[DFT-r2SCAN] rhombohedral I₂KTl (No. 166), at 8 GPa: cell volume per atom = 33 A^3/atom
[r²SCAN+D3(BJ)] monoclinic Br₇GaSe (No. 7), uniaxial strain ∥ [100]: +2%, transverse dimensions constant: m_e* = 1.92 m_e
[EAM (force field)] orthorhombic Au₂Cu₃Pd₃ (No. 65), under biaxial strain of +1% in the (001) plane: cell volume per atom = 14 A^3/atom
[DFT-PBEsol] HfRuGe (Ima2): computed bandgap energy = 0.0 eV
[PBEsol+U] Ba2NiF6 (P-3m1): cell volume per atom = 14 A^3/atom
[DFT-r2SCAN] TiMoNiAl5 (Pmm2): E_f = -0.4 eV/atom
[r²SCAN+rVV10] cubic Cu₃Mg₃P₄ (No. 215): electronic density of states near the Fermi level (within about 0.2 eV) = 0.499 states/eV per atom
[DFT-PBEsol] monoclinic CaCoO₈S₂ (No. 12), uniaxial strain ε = -0.5% along [100]: net spin moment = 0.2 μB per atom